Simulation summary

1. Hf<sub>2</sub>NbSe<sub>6</sub> in R-3: r²SCAN+D3(BJ)+SOC (remark: doubtful: it includes the strain energy of another functional's geometry) formation energy -1.3 eV/atom